DFT results

A (001) film of Ga2Ge4La3 (about 8 Å thick (on the ordered crystal's own axes), with In for the outermost Ga) was studied in HSE06, where its vacuum work function equals 4.21 eV.

Within PET-OMAD-S+D3(BJ) (machine-learned potential), Ba2H6Mg (P-3m1, #164) is found to have a heat of formation of -0.56 eV/atom.

Within mBEEF, AuCu5 (Cmmm, #65) (remark: doubtful: it includes the strain energy of another functional's geometry) is found to have a heat of formation of -0.05 eV/atom.

Within r2SCAN, substitutional barium on the potassium site in CuKS (P6_3/mmc, #194) (1 in 8) is found to have a cell parameter a of 3.969 angstrom, a unit-cell edge length c of 9.527 angstrom, a ⟨d⟩ from the doped site to its 12 NNs of 3.296 angstrom and a relative change in mean atomic volume of 0.855 %.

Substitutional antimony on the sulfur site (next to 1 Bi and 2 In) in Bi2IInS4 (C2/m, #12) (1 in 24) was studied in r2SCAN, where its ΔE_sub equals 2.51 eV.

Within LDA, an AlNNiO(100) slab (P4/nmm, #129) (7.1 Å film) (remark: doubtful: it includes the strain energy of another functional's geometry) is found to have a surface energy σ of 1.08 J/m^2.

Ca2O3Sc (Immm, #71) was studied in HSE03, where its calculated VBM–CBM gap equals 0.00 eV.

The neutral aluminum vacancy (site 1 of 2) in ordered In0.25Al0.75Sb (I-42m, #121) (32-atom cell, from the pure elements) was studied in BEEF-vdW (remark: doubtful: it includes the strain energy of another functional's geometry), where its energy of formation equals 2.08 eV.

Within SevenNet-l3i5 (machine-learned potential), O12Ru2Y5 (C2/m, #12) is found to have a heat of formation of -2.69 eV/atom.

A sheet of S5TeZr3 (P31m, #157) (2 layers) was studied in rVV10, where its calculated VBM–CBM gap equals 0.75 eV.

Within MACE-MPA-0 (machine-learned potential), Y6Sb5Se (C2/m) is found to have a lowest Γ-point phonon frequency excluding acoustic modes (imaginary reported as negative) of 65.05 cm⁻¹.

a RhRu5(010) slab (Cm, #8) (8.1 Å film) was studied in vdW-DF2, where its D(E) averaged from about 0.2 eV below to about 0.2 eV above EF equals 1.538 states/eV per atom.

KNaO2Tl2 (Cm, #8) was studied in SOGGA, where its average electronic part of the relative permittivity equals 5.339 and its polarization-averaged long-wavelength refractive index equals 2.311.

TaPdCu4 (F-43m) was studied in OFR2 (remark: doubtful: the average over energy may be far from the value at the Fermi level itself, and can even change the other way), where its D(E) averaged from about 0.4 eV below to about 0.4 eV above EF equals 0.466 states/eV per atom.

Within r2SCAN, La substituting for Y (next to 6 Zn) in YZnSn (P63/mmc) (1 in 12) is found to have a ΔE_sub of 0.03 eV.

Within r2SCAN+SOC, the (001) surface of HfIn2 (I41/amd) (6.7 Å film) is found to have a D(E) averaged from about 0.2 eV below to about 0.2 eV above EF of 0.497 states/eV per atom.

Within r2SCAN, the neutral strontium vacancy in BaOSr2 (Fd-3m, #227) (32-atom cell) is found to have an average outward breathing displacement of the defect's nearest neighbours of 1.849 angstrom and a largest displacement magnitude among host-lattice atoms of 1.849 angstrom.

Within PBEsol, a H6PtSr2(110) slab (Cmce, #64) (5.1 Å film) is found to have an ionisation energy of 4.14 eV.

an AlGa3P3Sb(11-20) slab (R3m, #160) (6.0 Å film) was studied in r2SCAN+D4, where its ionisation energy equals 5.33 eV.

Within HSE06, the (100) surface of NbNiSi (P4/nmm) (5.3 Å film) (remark: doubtful: it includes the strain energy of another functional's geometry) is found to have a surface energy σ of 2.85 J/m^2.

The neutral bromine vacancy in Br6CdSbTl (P312, #149) (27-atom cell, from the pure elements) was studied in PET-OMat-S (machine-learned potential), where its energy of formation equals 2.17 eV.

Within PBEsol, a Ba2CaMoO6(010) slab (C2/m, #12) (8.8 Å film) is found to have a calculated VBM–CBM gap of 2.00 eV.

an Ag7Cu(110) slab (P4/mmm, #123) (10.1 Å film) was studied in HSE06, where its vacuum work function equals 4.08 eV.

a MoN4Nb2Zr(11-20) slab (P3m1, #156) (4.5 Å film) was studied in LDA (remark: doubtful: it includes the strain energy of another functional's geometry), where its surface energy σ equals 2.70 J/m^2.